* AgPdF4 (space group I4/mcm): r²SCAN Curie temperature 45 K, mean-field ordering temperature 67 K, Weiss temperature θW 67 K, energy span of the magnon dispersion 69 meV
* Ta2VRu (space group Fm-3m): r²SCAN Curie temperature 366 K, mean-field ordering temperature 438 K, Weiss temperature θW 438 K, energy span of the magnon dispersion 361 meV